Calculations on LaScTaNbO8 (I-4) with SevenNet-l3i5+D3(BJ) (machine-learned potential) (remark: doubtful: the cell and its end members may not have kept one structure) yield a formation energy referenced to the I-4 phases of LaScNb2O8 and LaScTa2O8 of 0.769 meV per atom.